{"compound": "Ba6Mo2N6O", "space_group": "R-3, #148", "method": "PBEsol", "remark": "doubtful", "formation energy [eV per atom]": -1.05}
{"compound": "AuCu2Al", "space_group": "P4/mmm", "method": "r2SCAN+rVV10", "remark": "doubtful: it includes the strain energy of another functional's geometry", "formation energy [eV per atom]": -0.23}
{"compound": "Ni-Ag compound NiAg4", "space_group": "Immm, #71", "method": "r²SCAN", "formation energy [eV per atom]": 0.17}
{"compound": "barium aluminum oxide (Ba2Al2O5)", "space_group": "Immm, #71", "method": "r²SCAN", "formation energy [eV per atom]": -2.91}
{"compound": "zirconium zinc nitride (Zr2ZnN)", "space_group": "Cmcm, #63", "method": "HSE06", "formation energy [eV per atom]": -1.11}
{"compound": "gallium bismuth sulfide (GaBiS2)", "space_group": "C2/c, #15", "method": "PBEsol", "formation energy [eV per atom]": -0.47}
{"compound": "Pb3HgS4", "space_group": "P4/mmm", "method": "r²SCAN", "formation energy [eV per atom]": -0.49}
{"compound": "Cs-Au-Bi compound Cs2AuBi", "space_group": "Cmcm, #63", "method": "PET-OMat-S (machine-learned potential)", "formation energy [eV per atom]": -0.45}
{"compound": "MnNi2Sb", "space_group": "P4/mmm", "method": "PET-OMat-S (machine-learned potential)", "formation energy [eV per atom]": -0.10}
{"compound": "In4GeO3", "space_group": "I4/mmm, #139", "method": "PBEsol", "formation energy [eV per atom]": -0.67}
{"compound": "Mg-Au-Ga compound Mg2Au2Ga", "space_group": "Fdd2, #43", "method": "r2SCAN+D4", "remark": "doubtful: it includes the strain energy of another functional's geometry", "formation energy [eV per atom]": -0.42}
{"compound": "Sn2Ge3SSe4", "space_group": "R3m, #160", "method": "MACE-MPA-0 (machine-learned potential)", "formation energy [eV per atom]": -0.29}
{"compound": "BaHSeBr", "space_group": "P6_3mc, #186", "method": "RPA@r2SCAN", "formation energy [eV per atom]": -1.55}
{"compound": "HfCo2P2", "space_group": "I4/mmm", "method": "WC", "formation energy [eV per atom]": -0.94}
{"compound": "Cu3NbSe4", "space_group": "I-42m", "method": "BLYP", "remark": "doubtful: it includes the strain energy of another functional's geometry", "formation energy [eV per atom]": -0.42}
{"compound": "Hf3Sn5C4S2O2", "space_group": "Pm, #6", "method": "SCAN+rVV10", "remark": "doubtful: it includes the strain energy of another functional's geometry", "formation energy [eV per atom]": -0.47}
{"compound": "V-Fe-Ir compound V2FeIr3", "space_group": "Cmmm, #65", "method": "AM05", "remark": "doubtful: it includes the strain energy of another functional's geometry", "formation energy [eV per atom]": -0.40}
{"compound": "Al3BN2Sb2", "space_group": "Pm, #6", "method": "HSE06+D3(BJ)", "formation energy [eV per atom]": -0.31}
{"compound": "Gd2Zn2Cu", "space_group": "C2/m", "method": "r²SCAN", "remark": "doubtful: it relaxed to a cell whose proportions differ from the given one's by over 8%", "formation energy [eV per atom]": -0.29}
{"compound": "Zr2Ti2Au", "space_group": "Cmmm", "method": "optB88-vdW", "remark": "doubtful: it includes the strain energy of another functional's geometry", "formation energy [eV per atom]": -0.18}
{"compound": "tungsten titanium sulfide (W3TiS8)", "space_group": "P-6m2, #187", "method": "r2SCAN+D3(BJ)", "remark": "doubtful: it includes the strain energy of another functional's geometry", "formation energy [eV per atom]": -1.10}
{"compound": "cesium cerium chloride (Cs2CeCl6)", "space_group": "Fm-3m, #225", "method": "HSE06", "formation energy [eV per atom]": -2.22, "experimental value": "Cs2CeCl6 (phase not stated): formation enthalpy -1974.1 kJ/mol (298 K)"}
{"compound": "Ti-Co compound TiCo7", "space_group": "Fm-3m, #225", "method": "optB86b-vdW", "remark": "doubtful: it includes the strain energy of another functional's geometry", "formation energy [eV per atom]": -0.08}
{"compound": "AgCuTeO4", "space_group": "I-4, #82", "method": "MACE-MPA-0 (machine-learned potential)", "remark": "doubtful: it relaxed to a cell whose proportions differ from the given one's by over 8%", "formation energy [eV per atom]": -0.69}